When Zn₃CdMg₂O₆ (P3m1) ((101̄0)-plane biaxial strain: -0.8%) is calculated with r2SCAN, the strain energy is 1.292 meV atom⁻¹ and the mean in-plane stress σ_∥ (positive = tensile) is -2.591 GPa.
When Bi₂HgInAs₂ (Pm) (with the lattice vectors of CdHgBi₂As₂) is calculated with PBEsol (remark: without LO-TO splitting), the highest Γ-point phonon frequency is 154 cm^-1.